Calculated properties

KScCo2O6 [P4/mmm] by GGA-PBEsol -> net spin moment 0.27 μ_B/atom
CsNi2P6O18 [C2/m] by r²SCAN -> net spin moment 0.19 μ_B/atom
yttrium iron rhodium boride (Y5Fe4Rh11B4) [No. 123] by GGA-PBE -> net spin moment 0.30 μ_B/atom
copper manganese oxide (CuMnO2) [No. 2], at 3 GPa by mBJ -> net spin moment 0.00 μ_B/atom
Mn-Fe-Ni compound MnFe2Ni9 [No. 123] by GGA-PBEsol -> net spin moment 1.18 μ_B/atom
EuSrHfZrO6 [No. 216], at 4 GPa by r²SCAN -> net spin moment 0.70 μ_B/atom
europium gallium oxide (Eu3GaO) [No. 221], +3% uniaxial strain along [111] by PBE+SOC -> net spin moment 4.24 μ_B/atom
Fe2Co2Ni [C2/m] by GGA-PBEsol -> net spin moment 1.83 μ_B/atom
bismuth ruthenium aluminum oxide (Bi2RuAlO6) [No. 123], at 8 GPa by r²SCAN -> net spin moment 0.13 μ_B/atom
AsFeO3 [No. 160], +2.25% shear strain between [1-100] and [0001] by GGA-PBE -> net spin moment 0.00 μ_B/atom
Ru-Ni-Al compound RuNi6Al [No. 123] by GGA-PBE -> net spin moment 0.46 μ_B/atom
SnCuSi2O6 [No. 15] by GGA-PBEsol -> net spin moment 0.10 μ_B/atom
scandium bismuth iron oxide (ScBiFe2O6) [No. 146] by GGA-PBE -> net spin moment 0.60 μ_B/atom
cobalt ruthenium oxide (Co2RuO4) [No. 74] by r²SCAN -> net spin moment 0.37 μ_B/atom
barium strontium ruthenium oxide (BaSrRu2O6) [No. 123], -4.5% biaxial strain in the (001) plane, other dimensions held by GGA-PBE (remark: doubtful) -> net spin moment 0.26 μ_B/atom
Ru-Fe-Pb compound RuFe3Pb4 [No. 146] by TPSS -> net spin moment 0.92 μ_B/atom
barium calcium ruthenium oxide (BaCaRu2O6) [No. 44] by LDA -> net spin moment 0.12 μ_B/atom
Mn-Co-Pt compound Mn2Co3Pt3 [No. 25] by LDA -> net spin moment 1.26 μ_B/atom
Mn-Fe-Co-Ni compound MnFeCo2Ni4 [No. 25], +1.5% shear strain between [010] and [001] by GGA-PBEsol -> net spin moment 1.37 μ_B/atom
CuO2 [Fd-3m] by GGA-PBEsol -> net spin moment 0.32 μ_B/atom
Mn-Ni-Au compound MnNi2Au [No. 25] by r²SCAN -> net spin moment 1.33 μ_B/atom
MnCoPdNi [Pmm2], +2% biaxial strain in the (010) plane by LDA -> net spin moment 1.49 μ_B/atom
barium strontium chromium oxide (BaSrCr2O6) [No. 225], +3% biaxial strain in the (001) plane by vdW-DF2 -> net spin moment 0.00 μ_B/atom
L10 NiPd [P4/mmm] by WC -> net spin moment 0.53 μ_B/atom